{"formula": "KNaLi2Cl2I2", "sg": "R3m", "case": "2 + 2 superlattice", "xc": "DFT-PBE", "ρ [g/cm^3]": 3.000, "⟨dNN⟩ [Å]": 2.916, "lattice constant a [Å]": 4.252, "cell parameter along the c axis [Å]": 85.00, "average bond length from Na to its 6 closest atoms [Å]": 3.053, "average bond length from K to its 6 closest atoms [Å]": 3.291}
{"formula": "stannic sulfide (SnS2)", "case": "2D sheet, two layers, parallel, S over Sn", "xc": "rVV10", "electron affinity [eV]": 5.58}
{"formula": "B4 Mo1 W1", "sg": "P-6m2", "case": "2 + 2 superlattice", "xc": "DFT-r2SCAN", "remark": "doubtful: it includes the strain energy of another functional's geometry", "E_f [eV per atom]": -0.39}
{"formula": "HfSi2C3", "sg": "P63mc", "xc": "PBEsol+SOC", "theoretical energy gap [eV]": 0.89}
{"formula": "Mo1 P2 Sb2 W1", "sg": "Cm", "xc": "DFT-r2SCAN", "V/N [Å3/atom]": 18.2}
{"formula": "AlBN2", "sg": "P3m1", "xc": "DFT-PBEsol", "orientationally averaged effective hole mass (harmonic average) [m₀]": 0.833}
{"formula": "Co1 Pd1 Si2", "sg": "Pmc21", "xc": "PET-OMat-S (machine-learned potential)", "Debye temperature from elastic wave velocities [K]": 475.0}
{"formula": "titanium(IV) selenide (TiSe2)", "case": "2D sheet, two layers, parallel, Se over a deeper Se", "xc": "DFT (LDA)", "E_vac − EF [eV]": 5.65}